Computed values

We ran DFT (PBEsol) on tetragonal CaCdF4 in I41/amd, tetragonal and found that its effective mass of electrons is 0.52 m0.
We ran r2SCAN+D4 on TlLiZn3O4 in Cm and found that its effective mass of electrons is 0.59 m0.
When tetragonal CsAgTe in P4/nmm, tetragonal is calculated with BEEF-vdW, the effective mass of electrons is 0.17 m0.
We ran r2SCAN meta-GGA on MgHg2ZnTe4 in P3m1 and found that its effective mass of electrons is 0.05 m0.
When Ga3BN2P2 in P-4m2 is calculated with DFT (PBEsol) (remark: doubtful: the gap is so narrow that the bands may be inverted), the effective mass of electrons is 0.13 m0.
When Ag2CaSnCl6 in R3 is calculated with r2SCAN meta-GGA, the effective mass of electrons is 2.14 m0.
When tetragonal SrAgTeCl in P4/nmm, tetragonal is calculated with MGGAC, the effective mass of electrons is 0.32 m0.
When trigonal RbScZnCl6 in P312, trigonal is calculated with AK13 (remark: doubtful), the effective mass of electrons is 5.96 m0.
When tetragonal Pb2SiO4 in I4/mmm, tetragonal is calculated with vdW-DF3-opt2, the effective mass of electrons is 0.33 m0.
We ran r2SCAN meta-GGA on tetragonal AuAlSe2 in I-42d, tetragonal and found that its effective mass of electrons is 0.09 m0.
When Al3BSb3As in Amm2 is calculated with r2SCAN meta-GGA, the effective mass of electrons is 0.15 m0.
When tetragonal Y2ZnGeN4 in I-4, tetragonal is calculated with r2SCAN meta-GGA, the effective mass of electrons is 0.43 m0.
We ran DFT (PBEsol) on monoclinic Sr2ZrTiO6 in C2/m, monoclinic and found that its effective mass of electrons is 0.70 m0.
When trigonal NaSnAs in P3m1, trigonal is calculated with vdW-DF (remark: doubtful), the effective mass of electrons is 0.22 m0.
When rhombohedral Sr3SeO6 in R-3, rhombohedral is calculated with TM, the effective mass of electrons is 0.51 m0.
We ran r2SCAN meta-GGA on orthorhombic Al5P3Se3 in Pmm2, orthorhombic and found that its effective mass of electrons is 0.38 m0.
When PbGe4SeTe4 in I4/mmm is calculated with DFT-LDA, the effective mass of electrons is 0.12 m0.
When Ba4As2ClBr in P2/m is calculated with DFT (PBEsol) (remark: doubtful), the effective mass of electrons is 0.43 m0.
We ran HISS on MgLiAgTiSe4 in I-4 and found that its effective mass of electrons is 0.88 m0.
We ran optB86b-vdW on K2Ag2ThS4 in C2/m and found that its effective mass of electrons is 0.53 m0.
We ran r2SCAN meta-GGA on rhombohedral Al7As3Sb4 in R3m, rhombohedral and found that its effective mass of electrons is 0.18 m0.
We ran r2SCAN meta-GGA on AgSc4AlSe8 in P-42m and found that its effective mass of electrons is 3.15 m0.
We ran r2SCAN meta-GGA on monoclinic Mg4AsPN6 in Cm, monoclinic and found that its effective mass of electrons is 0.34 m0.
We ran r2SCAN meta-GGA on Na2InGaTe4 in I-42m and found that its effective mass of electrons is 0.16 m0.
When trigonal YAlP2 in P3m1, trigonal is calculated with rSCAN, the effective mass of electrons is 0.57 m0.
When SrMgO2 in P3121 is calculated with DFT-LDA, the effective mass of electrons is 0.38 m0.
We ran SCAN on tetragonal RbNaCdSnS4 in I-4, tetragonal and found that its effective mass of electrons is 0.31 m0.
When Sc2Te2O6ClF in Pm is calculated with DFT (PBEsol), the effective mass of electrons is 1.52 m0.
When Ba2CaSrNb2O9 in P-3m1 is calculated with AM05, the effective mass of electrons is 0.92 m0.
When monoclinic Sc2InY2N5 in C2/m, monoclinic is calculated with DFT (PBEsol), the effective mass of electrons is 0.35 m0.
When Zn2GaAl3O8 in R-3m is calculated with DFT (PBEsol), the effective mass of electrons is 0.32 m0.
We ran HSE12 on TlNbO3 in R3m and found that its effective mass of electrons is 1.16 m0.